DFT results

- CuMg2AlTe4 [I-42m]: r2SCAN+rVV10 shear modulus 18 GPa, Young's modulus 47 GPa
- YRh₂Pt₄AuAl₄ [I4/mmm, tetragonal]: the RPA on formation and cohesion (on r2SCAN's orbitals) formation energy by the RPA -1.04 eV per atom, cohesive energy by the RPA 5.55 eV per atom
- Ba4Mo2TcO12 [R-3m]: r2SCAN+U calculated band gap 1.34 eV
- MnCoB [Pnma]: PBEsol bulk modulus 258 GPa